Computed values

Compound; Symmetry; System; observed; Theory; Remark; Result
α′-AlH3; -; -; -; r2SCAN; -; "vibrational free energy (50 K) 173 meV/atom; vibrational free energy (100 K) 172 meV/atom; vibrational free energy (200 K) 169 meV/atom; vibrational free energy (298 K) 164 meV/atom; vibrational free energy (600 K) 125 meV/atom; vibrational free energy (1000 K) 36 meV/atom"
Ti3V5O16; No. 8; -; -; r²SCAN+U and HSE06; has imaginary modes; "electronic permittivity 5.78; refractive index 2.40; birefringence 0.192; reflectance below the gap 0.170; electronic polarisability 38.5 Å³ per formula unit; highest polar longitudinal frequency 787 cm-1"
SrBiO2F; No. 11; -; -; r2SCAN; -; "rms displacement at 298 K (Sr, a) 0.097 Å; rms displacement at 298 K (Sr, b) 0.088 Å; rms displacement at 298 K (Sr, c) 0.099 Å; rms displacement at 298 K (Bi, a) 0.111 Å; rms displacement at 298 K (Bi, b) 0.093 Å; rms displacement at 298 K (Bi, c) 0.095 Å"
Ba2ScTaS6; P21/c; -; -; r²SCAN+SOC; The undoped crystal's own electrons and holes change the coefficient by 10 μV/K or more up to 10¹⁹ per cm³ at 900 K, and the second set's often at heavier doping and lower temperature too. Those values, of which some even have their sign reversed, hang on the gap, and on giving electrons and holes the same relaxation time. r2SCAN usually makes a gap too narrow. HSE06 gives these bands a gap of 1.47 eV; "undoped conductivity over relaxation time (best conducting, 600 K) 0.00090 ×10¹⁸ per Ω m s; undoped conductivity over relaxation time (best conducting, 900 K) 0.049 ×10¹⁸ per Ω m s; undoped conductivity over relaxation time (second, 600 K) 0.00069 ×10¹⁸ per Ω m s; undoped conductivity over relaxation time (second, 900 K) 0.041 ×10¹⁸ per Ω m s; undoped conductivity over relaxation time (third, 600 K) 0.00066 ×10¹⁸ per Ω m s; undoped conductivity over relaxation time (third, 900 K) 0.039 ×10¹⁸ per Ω m s"
CoTi2O2(PO4)2; No. 14; absolute temperature 300 K; -; r²SCAN+U; -; "lattice thermal conductivity 4.7 W/(m K); isotopically pure lattice thermal conductivity 4.7 W/(m K); lattice thermal conductivity in 100 nm grains 3.6 W/(m K); lattice thermal diffusivity 2.0 mm²/s; isochoric heat capacity 2.38 MJ/(m³ K); heat capacity weighted anharmonic linewidth percent of frequency 1.8"
GaVO4; No. 82; -; -; r2SCAN; -; "elastic constant (C11) 31.6 GPa; elastic constant (C12) -15.7 GPa; elastic constant (C13) 6.4 GPa; elastic constant (C33) 38.8 GPa; elastic constant (C44) 4.5 GPa; elastic constant (C66) 12.9 GPa"
MgCdSn2P4; No. 82; -; -; r²SCAN+SOC; -; undoped conductivity over relaxation time (900 K) 0.0012 ×10¹⁸ per Ω m s
C15 CaPd2; Fd-3m; -; -; r2SCAN; -; "highest phonon frequency 251 cm-1; mean phonon frequency 138 cm-1; Debye temperature of the mean phonon frequency 265 K; widest phonon gap 0 cm-1; zero point energy 25.7 meV/atom; isochoric specific heat at 298 K 0.284 J/(g K)"
CsBeAsO4; No. 33; -; -; r2SCAN; -; "strongest infrared line 848 cm-1; strongest infrared line's intensity 701 km/mol; total infrared intensity 4574 km/mol; highest polar longitudinal frequency 1030 cm-1"
Mg6ZrS8; No. 225; absolute temperature 300 K; -; r2SCAN; -; "frequency below which heat is carried in 100 nm grains (50%) 94 cm-1; frequency below which heat is carried in 100 nm grains (90%) 255 cm-1"
CaIrO3-type Al2O3; Cmcm; -; Al2O3 (corundum, R-3c): static permittivity = 9.8 (substrate ceramic); r2SCAN; -; static permittivity 52
rock-salt BaTe; Fm-3m; -; -; r²SCAN+rVV10; -; "rms displacement along one axis at 298 K (Ba) 0.115 Å; rms displacement along one axis at 298 K (Te) 0.115 Å"
ZnSe; No. 160; conduction electrons; -; HSE06+SOC; -; "Seebeck coefficient at 300 K (doping 1e+18 per cm³) -242 μV/K; Seebeck coefficient at 300 K (doping 1e+19 per cm³) -86 μV/K; Seebeck coefficient at 300 K (doping 1e+20 per cm³) -23 μV/K"
C3H12Li2N6O7S; No. 15; -; -; r²SCAN and r²SCAN+rVV10; -; static permittivity 5
YCo3O6; No. 12; absolute temperature 300 K; -; r²SCAN+U; -; "median free path (heat carriers) 37 nm; median speed (heat carriers) 3.9 km/s; median lifetime (heat carriers) 9.8 ps"
W3MoS8; P-6m2; at 600 K; -; r²SCAN+rVV10; -; "cubic forces at classical thermal displacements percent of harmonic 17; four phonon percent of heat carrying phonons scattering 10; tunnelling percent of conductivity 0.00"
α-MgCl2; R-3m; at 300 K; -; r²SCAN+rVV10; -; "cubic forces at classical thermal displacements percent of harmonic 20; four phonon percent of heat carrying phonons scattering 8; tunnelling percent of conductivity 1"
CuGaI4; I-4; -; -; r²SCAN+rVV10; -; "rms displacement along one axis at 298 K (Cu) 0.170 Å; rms displacement along one axis at 298 K (Ga) 0.139 Å; rms displacement along one axis at 298 K (I) 0.154 Å"
Mg2Al2S5; No. 164; absolute temperature 300 K; -; r²SCAN+rVV10; -; "median speed (heat carriers along the worst direction) 1.7 km/s; median lifetime (heat carriers along the worst direction) 53 ps"
NaTlF4; No. 152; -; -; r2SCAN; signs depend on the cell's orientation; "ions' part of the Pockels coefficient (r11) -0.08 pm/V; ions' part of the Pockels coefficient (r41) 0.05 pm/V"
Mg2VO4; I41/amd; -; -; r²SCAN+U; -; specific heat at 300 K 0.793 J/(g K)
CaMg2BiAs; No. 156; absolute temperature 600 K; -; r²SCAN+rVV10; -; "cubic forces at classical thermal displacements percent of harmonic 28; four phonon percent of heat carrying phonons scattering 12; tunnelling percent of conductivity 6"
ZnMnCr4Te8; F-43m; at 600 K; -; r²SCAN+rVV10; -; "frequency below which heat is carried in 100 nm grains (50%) 44 cm-1; frequency below which heat is carried in 100 nm grains (90%) 84 cm-1"
PbC12N4H10Cl2; No. 2; -; -; r²SCAN+rVV10 and r²SCAN; -; "electron Frohlich coupling 7.03; hole Frohlich coupling 6.68; mean longitudinal polar phonon 18 meV"
Fe2F5·2H2O; No. 15; -; -; r²SCAN+U; -; "vibrational free energy (50 K) 134 meV/atom; vibrational free energy (100 K) 132 meV/atom; vibrational free energy (200 K) 123 meV/atom; vibrational free energy (298 K) 106 meV/atom; vibrational free energy (600 K) 24 meV/atom; vibrational free energy (1000 K) -134 meV/atom"
Ca2InAlS5; No. 36; -; -; r2SCAN; signs depend on the cell's orientation; "piezoelectric strain coefficient (d15) 5.9 pC/N; piezoelectric strain coefficient (d24) 13.5 pC/N; piezoelectric strain coefficient (d31) -0.7 pC/N; piezoelectric strain coefficient (d32) 5.4 pC/N; piezoelectric strain coefficient (d33) 7.7 pC/N"
AgBi(SeO4)2; No. 82; -; -; r2SCAN; signs depend on the cell's orientation; "Pockels coefficient (r13) 7.47 pm/V; Pockels coefficient (r51) 4.94 pm/V; Pockels coefficient (r41) 0.72 pm/V; Pockels coefficient (r63) -0.10 pm/V"
YCd4O(BO3)3; No. 8; -; -; r2SCAN; -; "powder d 2.18 pm/V; largest d with pump and harmonic polarised alike 3.79 pm/V; Miller ratio 0.128 pm/V"
KAsO2; No. 57; -; -; r2SCAN; -; "hole Frohlich coupling 7.88; mean longitudinal polar phonon 48 meV"
SrMg3(CO3)4; R32; -; -; r2SCAN; without LO-TO splitting; top optical phonon 1531 cm-1
Sn2Te5; C2/m; -; -; r²SCAN and r²SCAN+rVV10; -; "electronic permittivity 21.7; ionic permittivity 35.0; refractive index 4.66; birefringence 1.945; reflectance below the gap 0.418; electronic polarisability 51.1 Å³ per formula unit"
Ni(VO)2(PO4)2·4H2O; No. 87; -; -; r²SCAN+U; without LO-TO splitting; top optical phonon 3525 cm-1